According to r²SCAN+rVV10, cubic ScIrTe (F4̄3m) has a net magnetization of 0.0 Bohr magnetons per atom.

At the r2SCAN level, hexagonal tungsten monocarbide shows a mass density of 15.62 g/cm3, an E_hull (compound itself excluded from the hull) of -173 meV per atom and a density of states at the Fermi level of 0.137 per eV per atom. When it is measured, the density is 15630 kg/m³ (298 K).

According to r²SCAN+rVV10, LaCrSe3 (Pnma) has a maximum on-site magnetic moment of 2.89 Bohr magnetons, a saturation magnetic polarisation Js of 0.00 T and an energy change from FM to the most stable non-FM ordering of -4 meV per magnetic atom.

At the PBE level, MnNi3Ge (P4/nmm) shows a formation energy per atom of -0.1 eV atom⁻¹.